Compound	Case	Theory	Remark	Core-level C 1s binding-energy shift (relative to C bonded to H, 2 C and Hf in gaseous Hf(MeCp)2Me(OMe), a mean over 4 such atoms) [eV]
silanol-terminated SiO2 (α-cristobalite, (101) face) with 4.9 single ≡Si–OH sites per nm²	C atom (in C13H17HfO4; bonded to H, 2 C and Hf; C-C 1.48 to 1.54 Å, C-Hf 2.29 Å) of the adsorbed product of the step O-Hf(MeCp)2(OMe)* + O3 → O-Hf(MeCp)(OMe)(MeCpO3)* (earlier: Hf(MeCp)2Me(OMe) binds at O-H and loses Me as CH4), coverage 0.61 per nm²	PBEsol ΔSCF on r2SCAN+rVV10 geometries	not checked against measurements; the product may have lower forms	-0.53